Simulation summary

monoclinic La2Pd2S5 in P21/m, #11
functional: r2SCAN+rVV10
volume: 22.0 Å^3/atom

monoclinic NiPd3Se in P21, #4
functional: r2SCAN
bulk modulus: 150 GPa